First-principles data

Task: estimate the HSE06 on r2SCAN geometries result for an In atom (neighbours O at 2.08, 2.19, 2.21, 2.22 and 2.42 Å; nearest metal Zn at 2.95 Å; 2.14 Å from the defect) with the most spin in its sphere at an O vacancy (charge +1; the missing O was bonded to 1 In and 3 Zn; nearest metals Zn at 1.9 Å, Zn at 2.1 Å, In at 2.1 Å, Zn at 2.5 Å and Ga at 3.3 Å) in amorphous InGaZnO4 (a-InGaZnO4) (remark: not checked against measurements; a learned potential made the glass; it may ionize in a larger cell; this method's Ga and In couplings were 30 to 70% too small in two measured radicals; the isotropic part lacks core polarization; this form is never the stable one in HSE06).
Answer: isotropic ¹¹⁵In hyperfine coupling 2515 MHz, principal ¹¹⁵In hyperfine value (smallest in size) 2464 MHz, principal ¹¹⁵In hyperfine value (middle in size) 2466 MHz and principal ¹¹⁵In hyperfine value (largest in size) 2616 MHz